Calculated properties

At the LDA level, MgAl2Se4 (space group P-42m) (remark: doubtful) shows a hole effective mass (harmonic mean over directions) of 0.804 mₑ.
According to HSE, BaGeP2S8 (space group C2/m) (remark: without LO-TO splitting) has a highest phonon wavenumber at q = 0 (without LO–TO splitting) of 621 cm⁻¹.
At the HSE level, Cu2Ga3Y (space group P6/mmm) (remark: doubtful: it includes the strain energy of another functional's geometry) shows a formation energy of -0.45 eV atom⁻¹.
According to r²SCAN+SOC, RhRu (space group I41/amd) has a formation energy of 0.06 eV atom⁻¹.
At the MACE-MPA-0 (machine-learned potential) level, Cd3LiO4Rb (space group Cm) shows an average volume per atom of 16.4 Å^3/atom.
According to GGA-PBEsol, CaAuRuSi2 (space group I-4m2) has a bulk modulus B of 130 GPa.
At the GGA-PBEsol level, O2SrZn (space group Cmcm) shows a formation energy of -2.15 eV atom⁻¹.
At the r²SCAN level, zinc-blende MgSe (space group F-43m) ((111)-plane biaxial strain: +1.2%) shows a strain energy Es of 2.131 meV per atom and a direction-averaged in-plane stress σip (positive for tension) of 1.096 GPa.